Simulation summary

HSE06+D3 run on C11H7N (space group P2_1), at 1.5 GPa finished: first-shell N bond distance (max.) = 1.157 Å, volumetric strain = -10.39 %
DFT (r2SCAN) run on SnSiN2 (space group Ima2), at 5 GPa finished: first-shell N bond distance (max.) = 1.774 Å, volumetric strain = -3.287 %
HSE06+D3 run on C3H8ClNO4 (space group P2_1/c), at 1 GPa finished: first-shell N bond distance (max.) = 1.029 Å, volumetric strain = -5.506 %
DFT (r2SCAN) run on V3WCN2 (space group Imm2), -1.2% biaxial strain in the (010) plane finished: first-shell N bond distance (max.) = 2.088 Å, lattice strain perpendicular to the (010) planes = 0.441 %
r²SCAN+D3(BJ) run on C2H6N10S2 (space group P-1), at 6 GPa finished: first-shell N bond distance (max.) = 1.354 Å, volumetric strain = -16.16 %
r²SCAN+D3(BJ) run on C10H6N2O4 (space group P-1), at 1.5 GPa finished: first-shell N bond distance (max.) = 1.230 Å, volumetric strain = -9.120 %
DFT (r2SCAN) run on YSc2Hf3N6 (space group C2/m), +3% biaxial strain in the (010) plane finished: first-shell N bond distance (max.) = 2.436 Å, lattice strain perpendicular to the (010) planes = -1.407 %
DFT (r2SCAN) run on NbW2CN2 (space group Amm2), -1% uniaxial strain along [100] finished: first-shell N bond distance (max.) = 2.227 Å, mean ε_trans = 0.212 %